Calculated properties

GaAl3N4 (Cm, monoclinic) | HSE06+BSE | 589 nm refractive index with excitonic contributions included 2.269